Calculated properties

formula; space group; system; method; remark; principal component of A(¹⁷⁷Hf) with the smallest absolute value [MHz]; hafnium-177 hyperfine interaction tensor eigenvalue with the middle absolute value [MHz]; hafnium-177 hyperfine interaction tensor eigenvalue farthest from zero [MHz]
m-hafnium oxide; -; interstitial W atom, charge +3, spin 1/2, about C1 symmetry, nucleus: Hf with 7 O at 2.04 to 2.25 Å, 3.86 Å from the atom with the most spin; HSE06; "hardly checked against measurements for such a metal; the isotropic part lacks core polarization"; 8.70; 8.87; 10.8
HfZrO4; Pc; vacancy of Zr, polar orthorhombic phase, Hf and Zr in alternate (001) planes, charge -3, spin 1/2, about C1 symmetry, nucleus: Hf with 7 O at 2.01 to 2.28 Å, 2.12 Å from the atom with the most spin; HSE06; "this charge is never the stable one; the isotropic part lacks core polarization"; -21.5; -22.5; -24.1